[DFT (r2SCAN)] Mg2V3O8 (C2/m), (100) surface, 14.6 Å film: ionization energy = 3.36 eV
[DFT (r2SCAN)] BiSb3Te6 (P2_1/m), (010)-oriented surface, t_film = 4.3 Å: ionization energy = 5.16 eV
[sX-LDA] Zn2Hg4Se3Te3 (P3m1), Cu substitutional on Zn (Cu_Zn) (next to 4 Se), on 1 of 6 sublattice sites: calculated HOMO-LUMO gap = 0.000 eV
[DFT (PBEsol)] Au2GeSb (Pmmn), (001) surface, 14.8 Å film (remark: doubtful): DOS within ~0.2 eV of EF = 0.398 states/eV per atom